Calculated properties

Crystal; Symmetry; Case; Method; Remark; Surface formation energy [J m-2]
Ca5AuZn4; P4/mmm; (110) surface, 5.1 Å film; hybrid DFT (HSE06); doubtful: it includes the strain energy of another functional's geometry; 0.58
AlNiYb; No. 189; (10-10) slab, 17.1 Å film; SevenNet-0 (machine-learned potential); -; 0.89